Computed values

Task: estimate the r2SCAN ΔSCF result for a Ga atom (with a share of the trapped electrons; neighbours O at 1.83, 1.87 and 1.89 Å; nearest metal In at 2.62 Å; 4.23 Å from the defect) at interstitial H (charge -1; as a hydroxyl; nearest metals In at 2.8 Å, In at 2.8 Å, In at 2.9 Å, In at 3.0 Å and In at 3.1 Å) in amorphous phase of In-Ga-Zn-O with 2:1:1 cation stoichiometry (remark: not checked against measurements; a learned potential made the glass; it may ionize in a larger cell; metals trap two of the electrons, and in HSE06 such forms are almost never as stable as charge +1; includes a lasting rearrangement of the glass; without the cell's charged background, about 0.2 eV higher per unit of positive charge).
Answer: gallium 2p core-level binding energy minus its mean value in the film without defects -0.78 eV

Q: What does LAK ΔSCF on r2SCAN geometries give for a Ga atom (neighbours O at 1.88, 1.90 and 1.92 Å; H at 1.58 Å; nearest metal In at 3.05 Å; 1.58 Å from the defect) at an O vacancy holding one H (charge +1; as H on metal; the missing O was bonded to 2 Ga and 1 Zn; nearest metals Ga at 1.8 Å, Ga at 2.1 Å, Zn at 2.7 Å, In at 3.6 Å and In at 3.9 Å) in amorphous InGaZnO4 of low density (5.24 g/cm³) (remark: not checked against measurements; a learned potential made the glass; without the cell's charged background, about 0.2 eV higher per unit of positive charge)?
A: The gallium 2p core-level binding energy minus its mean value in the film without defects is 0.64 eV.

Task: estimate the r2SCAN ΔSCF on HSE06 geometries result for a Ga atom (bonded to 1 H at 1.74 Å and 3 O at 1.79 to 1.82 Å; bonded to the added H; 0.6 Å into the β-Ga2O3 from the interface) at an O vacancy with added H (charge +1; 1.0 Å into the β-Ga2O3 from the interface) in a stack of a-Al₂O₃ on (2̄01)-oriented β-Ga₂O₃ (remark: atoms' shifts narrowly missed their lab check; one small model of the interface; the glass has partly ordered).
Answer: core-level Ga 2p binding-energy shift (relative to the mean line inside the β-Ga2O3 without the defect) 0.63 eV

Q: What does HSE06 ΔSCF give for a Ga atom (bonded to 2 N at 1.84 to 1.85 Å and 1 O at 1.92 Å; 1.9 Å from the defect's centre; 1.5 Å into the Al0.25Ga0.75N from the interface at the Ga face (0001) of Al0.25Ga0.75N) at an N vacancy (charge +3; 1.5 Å into the Al0.25Ga0.75N from the interface at the Ga face (0001) of Al0.25Ga0.75N) in a stack of Al2O3 on Al0.25Ga0.75N(0001) (remark: atoms' shifts narrowly missed their lab check; one small model of the interface; the glass has partly ordered; includes a wider rearrangement of the stack; atoms move off their sites; not converged with the cell's size)?
A: The Ga 2p core-level shift (CLS) from the mean binding energy inside the Al₀.₂₅Ga₀.₇₅N in the absence of the defect is 2.41 eV.

Q: What does PBEsol ΔSCF on HSE06 geometries give for a Ga atom (bonded to 4 N at 1.92 to 1.97 Å; 0.8 Å into the GaN from the interface at the Ga face (0001) of GaN) in a stack of Si₃N₄ on polar GaN surfaces (remark: atoms' shifts narrowly missed their lab check; one small model of the interface)?
A: The Ga 2p chemical shift from the average binding energy in the bulk-like region of the GaN is 0.12 eV, the initial-state contribution to the Ga 2p core-level shift relative to the mean line inside the GaN is 0.08 eV and the final-state screening component of the Ga 2p XPS shift from the mean line in the bulk-like region of the GaN is 0.04 eV.

Q: What does HSE06 ΔSCF on r2SCAN geometries give for a Ga atom (neighbours O at 1.81, 1.81, 1.87 and 1.88 Å; nearest metal In at 2.98 Å) in amorphous indium-gallium oxide (3:1 In:Ga) (defect-free, quenched sample 2) (remark: not checked against measurements; a learned potential made the glass)?
A: The gallium 2p core-level binding energy minus its mean value in the film without defects is -0.37 eV.

Task: estimate the PBEsol ΔSCF on HSE06 geometries result for a Ga atom (bonded to 3 As at 2.43 to 2.46 Å; 0.0 Å from the defect's centre; 1.3 Å into the In0.5Ga0.5As from the interface) at a Ga dangling bond (backed by three As) (charge +1; 1.3 Å into the In0.5Ga0.5As from the interface) in a stack of (110) In₀.₅Ga₀.₅As capped with Al₂O₃ (remark: atoms' shifts narrowly missed their lab check; one small model of the interface; the alloy is an ordered stand-in).
Answer: change in the same atom's Ga 2p binding energy on introducing the defect 1.02 eV, Ga 2p core-level shift in the initial-state approximation, with respect to the same atom in the absence of the defect 1.10 eV and screening part of the defect-induced Ga 2p core-level shift (same atom, with vs. without the defect) -0.08 eV

Q: What does PBEsol ΔSCF on r2SCAN geometries give for N on As's site next to Si on As's site in zinc-blende GaAs (F-43m) (charge -1, atom: Ga with 1 N at 2.10 Å, 1 Si at 2.42 Å and 2 As at 2.54 Å, 2.1 Å from the defect) (remark: such values missed their lab check, which had only other elements; one k-point can split like atoms by about 0.3 eV)?
A: The ΔBE(Ga 2p) vs. defect-free bulk is -0.28 eV.